DFT results

With harmonic transition-state theory on optB88-vdW//rev-vdW-DF2, we obtain for CH3N(CH2)CHC(CH2)O* → CH3N(CH)CHC(CH2)O* + H* on the Ni/Si-terminated NiSi(010) surface (lattice parameters b < a < c) (remark: the same calculation in rev-vdW-DF2 missed its lab check on barriers) a log10(kf/s⁻¹) at 200 °C of 0.7, a log10(kf/s⁻¹) at 300 °C of 3.0, a log10(kf/s⁻¹) at 400 °C of 4.6 and a log10 of the reverse reaction rate per site in s⁻¹ at unit coverages and 300 °C of 4.8.
Calculations on the dissociation of adsorbed CCF3 into adsorbed CCF2 and F on Rh(100) with harmonic transition-state theory on r2SCAN+rVV10//rev-vdW-DF2 (remark: the same calculation in rev-vdW-DF2 missed its lab check on barriers) yield a log10(kf/s⁻¹) at 200 °C of 2.5, a log10(kf/s⁻¹) at 300 °C of 4.4, a log10(kf/s⁻¹) at 400 °C of 5.7 and a log10 of the reverse reaction rate per site in s⁻¹ at unit coverages and 300 °C of 3.8.
With harmonic transition-state theory on r2SCAN+rVV10//rev-vdW-DF2, we obtain for the Langmuir–Hinshelwood reaction between H2O* and Cl* giving HCl* and OH* on Si-terminated HfSi(210) (axis convention b < c < a) (remark: the same calculation in rev-vdW-DF2 missed its lab check on barriers; freeing the products takes more than this barrier; no saddle was found on the path; a reactant or product has no intact minimum) a log10 of the forward rate constant in s⁻¹ at 200 °C, per site at unit coverages of 1.5, a log10 of the forward rate constant in s⁻¹ at 300 °C, per site at unit coverages of 3.7 and a log10 of the forward rate constant in s⁻¹ at 400 °C, per site at unit coverages of 5.4.
With harmonic transition-state theory on optB88-vdW//rev-vdW-DF2, we obtain for the reaction HfH(NH)* → Hf(NH)* + H* on Hf/N-terminated HfN(100) (remark: the same calculation in rev-vdW-DF2 missed its lab check on barriers) a log10(kf/s⁻¹) at 200 °C of 2.9, a log10(kf/s⁻¹) at 300 °C of 4.8, a log10(kf/s⁻¹) at 400 °C of 6.1 and a log10 of the reverse reaction rate per site in s⁻¹ at unit coverages and 300 °C of 10.4.
With harmonic transition-state theory on rev-vdW-DF2, we obtain for the dissociation of adsorbed CH3CH2OH into adsorbed CH3CH2O and H on Cl-precovered Mo(110) (8.9 Cl atoms per nm²) (1.12 nm² of surface per periodic cell) (remark: this method missed its lab check on clean surfaces' barriers) a log10(kf/s⁻¹) at 200 °C of 4.2, a log10(kf/s⁻¹) at 300 °C of 5.3, a log10(kf/s⁻¹) at 400 °C of 6.1 and a decadic logarithm of the reactive sticking coefficient at 300 °C in the absence of blocking by the layer of -8.2.
With harmonic transition-state theory on r2SCAN+rVV10//rev-vdW-DF2, we obtain for the reaction Al(C2H5)F* → AlF* + C2H5* on Al/Ru-terminated RuAl(110) (remark: the same calculation in rev-vdW-DF2 missed its lab check on barriers; the slab's lower magnetic state isn't used) a log10(kf/s⁻¹) at 200 °C of 11.5, a log10(kf/s⁻¹) at 300 °C of 11.6, a log10(kf/s⁻¹) at 400 °C of 11.7 and a log10 of the reverse reaction rate per site in s⁻¹ at unit coverages and 300 °C of 8.1.
With harmonic transition-state theory on optB88-vdW//rev-vdW-DF2, we obtain for the reaction SiCl3I* → SiCl2I* + Cl* on Mo/Si-terminated tetragonal MoSi2(110) (remark: the same calculation in rev-vdW-DF2 missed its lab check on barriers; the barrier may be too low, as DFT didn't follow the whole path) a log10(kf/s⁻¹) at 200 °C of 9.1, a log10(kf/s⁻¹) at 300 °C of 9.7, a log10(kf/s⁻¹) at 400 °C of 10.1, a log10 of the reverse reaction rate per site in s⁻¹ at unit coverages and 300 °C of 4.1 and a reactive sticking coefficient at 300 °C (log10) of 0.0.
With harmonic transition-state theory on RPBE//rev-vdW-DF2, we obtain for the reaction NH3* + F* → NH2* + HF* on Si-terminated Mo5Si3(110) (remark: a lower minimum lies just before the saddle) a log10 of the forward rate constant in s⁻¹ at 200 °C, per site at unit coverages of -0.3, a log10 of the forward rate constant in s⁻¹ at 300 °C, per site at unit coverages of 1.9 and a log10 of the forward rate constant in s⁻¹ at 400 °C, per site at unit coverages of 3.3.